{"formula": "monoclinic HfO2", "sg": "P21/c", "case": "pair made of substitutional niobium on the hafnium site and substitutional lanthanum on the hafnium site (NbHf–LaHf), charge -1, spin 1/2, about C1 symmetry, nucleus: Hf with 7 O at 2.04 to 2.25 Å, 3.51 Å from the atom with the most spin", "xc": "DD-PBE0 on HSE06 geometries", "remark": "hardly checked against measurements for such a metal; the isotropic part lacks core polarization", "isotropic hyperfine coupling constant of ¹⁷⁷Hf [MHz]": 6.39, "dipolar ¹⁷⁷Hf hyperfine coupling constant T (A∥ = a_iso + 2T) [MHz]": 0.26}
{"formula": "AlN", "case": "pair made of substitutional zinc on the aluminum site and substitutional hafnium on the aluminum site (ZnAl–HfAl), charge +1, spin 1/2, about Cs symmetry, nucleus: Hf with 5 N at 2.02 to 2.94 Å, part of the defect, 4.98 Å from the atom with the most spin", "xc": "r2SCAN on HSE06 geometries", "remark": "the isotropic part lacks core polarization", "isotropic hyperfine coupling constant of ¹⁷⁷Hf [MHz]": 11.3, "dipolar ¹⁷⁷Hf hyperfine coupling constant T (A∥ = a_iso + 2T) [MHz]": 1.01}